With rev-vdW-DF2, we obtain for Si2Cl6/C54-TiSi2(111) (Si termination, C6H6 precoverage 1.7 nm⁻²) (slab area 1.82 × 10⁻¹⁴ cm² per cell) a Cl-Si bond length within the adsorbate of 2.05 Å and a Si-Si bond length within the adsorbate of 2.37 Å.